When the reaction SiH3* → SiH2* + H* (decomposition of an adsorbed fragment; the group's H moves to a surface Si atom that is three or more bonds from its site, and its Si atom bonds to a surface Si atom that is two bonds from its site) at the two atoms of one dimer (Si-SiH3 and Si-H) on otherwise clean Si(001)-2×1 at ε∥ = +1.5% (2.44 nm² supercell) is calculated with r2SCAN+rVV10 (remark: a bare dimer is flat rather than buckled in some state; on this stretched face a flat dimer may be lower), the length of the new H-Si bond in the product is 1.49 Å and the length of the new Si-Si bond in the product is 2.42 Å.